compound	symmetry	theory	formation energy from the elements [eV atom⁻¹]
monoclinic LiFe₂O₅B	P2/m	r2SCAN+U	-2.08